Computed values

Calculations on a Ga atom (bonded to 4 O; 3.45 Å from the defect) at an O vacancy holding one H (charge +1; as H on metal; the missing O was bonded to 3 Ga; nearest metals Ga at 1.8 Å, Ga at 2.0 Å, Ga at 2.5 Å, Ga at 3.4 Å and In at 3.6 Å) in amorphous multicomponent oxide with In, Ga and Zn cations in a mole ratio of 1:4:1 with HSE06 on r2SCAN geometries (remark: such values missed their lab check; a learned potential made the glass) yield a quadrupole coupling C_Q of ⁷¹Ga of -13.6 MHz. Calculations on a Ga atom (bonded to 4 O at 1.84 to 1.92 Å) (the lower in coupling of 2 such) in amorphous multicomponent oxide with In, Ga and Zn cations in a mole ratio of 2:3:1 (pristine structure from quench run 7) with r2SCAN (remark: such values missed their lab check; a learned potential made the glass) yield a quadrupole coupling C_Q of ⁷¹Ga of -15.1 MHz and a field-gradient asymmetry η of 0.57.